Calculated properties

| Crystal | Space group | Theory | Bulk modulus [GPa] |
|---|---|---|---|
| monoclinic Sn6Si5Ge | Cm | GFN1-xTB (tight binding) | 61 |
| rhombohedral InGa5Al2As8 | R3m | PBEsol | 68 |
| tetragonal Ti3RuCd2 | P4/mmm | PBEsol | 127 |
| tetragonal In2AlNP2 | I-4m2 | HSE06 | 95 |
| Sc2CuAg | P4/mmm | MACE-MPA-0 (machine-learned potential) | 73 |
| tetragonal In2GaPSb2 | I-4m2 | PBEsol | 52 |
| rhombohedral CsClF6 | R-3m | HSE06 | 9 |
| monoclinic Ba2SrAl2As4 | C2/m | PET-OMAD-S (machine-learned potential) | 39 |
| LaIrAs2 | R-3m | PBEsol | 127 |
| hexagonal Sc4C2SbTe | P-6m2 | SevenNet-0 (machine-learned potential) | 81 |
| tetragonal Cd2YSi2 | I4/mmm | PBEsol | 82 |
| orthorhombic WPd2 | Immm | SevenNet-0 (machine-learned potential) | 242 |
| trigonal In5AlAs3Sb3 | P3m1 | PET-MAD-S 1.6 (machine-learned potential) | 50 |
| tetragonal Ru3LiSi2 | P4/mmm | PET-MAD-S 1.6 (machine-learned potential) | 158 |
| Lu4N2O3 | C2/m | PBEsol | 134 |
| trigonal KLiBe2Sb2 | P-3m1 | PBEsol | 38 |
| hexagonal BaNi3Li2 | P6/mmm | PBEsol | 64 |
| monoclinic Ta2NbCN2 | Pm | PET-OMat-S (machine-learned potential) | 284 |
| Hg3S2Se | Imm2 | PBEsol | 57 |
| BaSrZn | P4/mmm | PBEsol | 18 |
| IrPtSn4 | P4/mmm | PET-OMat-S (machine-learned potential) | 95 |
| orthorhombic YScAg4 | Cmmm | PET-OMat-S (machine-learned potential) | 78 |
| monoclinic CaClI | C2/m | rVV10 | 17 |
| PtV2Si2 | P4/mbm | PBEsol | 208 |